DFT results

low-density amorphous InGaZnO4 (5.24 g/cm³) with one O atom replaced by F, first shell of the O site before the defect is introduced: Ga at 1.87 Å, In at 2.11 and 2.15 Å / HISS (remark: a learned potential made the glass; not checked against measurements; one site in one model; it settled at another place or with other bonds) / Fermi level, counted upwards from the conduction band minimum, at which the ion takes two electrons and parts into a neutral O vacancy and a distant ion (charge +1): -0.13 eV